DFT results

rhombohedral YOF in R-3m, Ni on Y's site, with the pure elements as reservoirs / rev-vdW-DF2 with HSE06 band edges (remark: not checked against measurements) / formation energy with Fermi level in mid gap: 8.64 eV / most stable charge with Fermi level in mid gap: -1 e
ordered Mg₀.₇₅Cd₀.₂₅Te in P-43m, C replacing Cd (C_Cd), ordered compound, μ_i set to the pure elements / r²SCAN+rVV10 with HSE06 band edges (remark: not checked against measurements) / formation energy with Fermi level in mid gap: 6.11 eV / most stable charge with Fermi level in mid gap: 0.00 e
tetragonal BaTiO3 in P4mm, interstitial K, with the pure elements as reservoirs / HSE06 (remark: the perfect host is probably unstable at 0 K; a lower state may be missing; not checked against measurements) / formation energy with Fermi level in mid gap: 4.81 eV / most stable charge with Fermi level in mid gap: 1 e / formation energy with Fermi level at valence band top (charge +1): 3.14 eV
zincblende InSb in F-43m, Cd replacing In (Cd_In), atoms exchanged with reservoirs of the pure elements / HSE06 (remark: an unsure finite-size correction; not checked against measurements) / formation energy with Fermi level in mid gap: 0.56 eV / most stable charge with Fermi level in mid gap: -1 e / formation energy with Fermi level at valence band top (charge -1): 0.74 eV
wurtzite CdSe in P6₃mc, Pd replacing Cd (Pd_Cd), atoms exchanged with reservoirs of the pure elements / HSE06 (remark: a hybrid suits this metal reservoir poorly; not checked against measurements) / formation energy with Fermi level in mid gap: 2.08 eV / most stable charge with Fermi level in mid gap: 0.00 e / formation energy with Fermi level at valence band top (charge +1): 1.80 eV / formation energy with Fermi level at valence band top (charge 0): 2.08 eV / formation energy with Fermi level at valence band top (charge -1): 3.26 eV
rhombohedral Bi2Se3 in R-3m, Er on Bi's site, with the pure elements as reservoirs / r²SCAN+rVV10 with HSE06 band edges (remark: the guest's 4f shell is frozen; not checked against measurements) / formation energy with Fermi level in mid gap: -4.09 eV / most stable charge with Fermi level in mid gap: 0.00 e
ordered Mg₀.₂₅Zn₀.₇₅Se in P-43m, Hf replacing Zn (Hf_Zn), ordered compound, μ_i set to the pure elements / rev-vdW-DF2 with HSE06 band edges (remark: not checked against measurements) / formation energy with Fermi level in mid gap: 0.06 eV / most stable charge with Fermi level in mid gap: 2 e
ordered In₀.₅Al₀.₅P in P-4m2, Y replacing In (Y_In), atoms exchanged with reservoirs of the pure elements / r²SCAN with HSE06 band edges (remark: not checked against measurements) / formation energy with Fermi level in mid gap: -1.12 eV / most stable charge with Fermi level in mid gap: 0.00 e